CdGaPSe (space group R3m) / HSE06 / calculated band gap E_g 1.5 eV
rhombohedral Au2In3Sb (space group R3m, rhombohedral) / mBEEF / near-Fermi-level density of states (DOS, window half-width ≈ 0.2 eV) 0.352 states/eV per atom
tetragonal LaTeF (space group P4/nmm, tetragonal) / GGA-PBEsol / electron effective mass 0.40 m_0
cubic CrFeCoPb (space group F-43m, cubic) / GGA-PBEsol (remark: without LO-TO splitting) / highest-frequency Γ mode without LO–TO splitting 220 cm-1
orthorhombic Sc2NiP (space group Amm2, orthorhombic) / GGA-PBEsol / near-Fermi-level density of states (DOS, window half-width ≈ 0.2 eV) 0.735 states/eV per atom / average v_F 2.406 10⁵ m/s / G_H 70.18 GPa / E_VRH 175.9 GPa / ν_H 0.253 / aggregate compressional wave velocity V_P 6.806 km/s
monoclinic FrPtClF5 (space group Cm, monoclinic) / GGA-PBEsol (remark: doubtful) / mean atomic volume 21 Å^3/atom
trigonal Sr2PbS3 (space group P-3m1, trigonal) / HSE06 (remark: doubtful: it includes the strain energy of another functional's geometry) / heat of formation -1.7 eV/atom
rhombohedral Ca2AuP (space group R3m, rhombohedral) / optB88-vdW / G_H 18.23 GPa / E_VRH 47.69 GPa / second-order elastic constant C11 70.11 GPa / second-order elastic constant C12 33.56 GPa / second-order elastic constant C13 25.88 GPa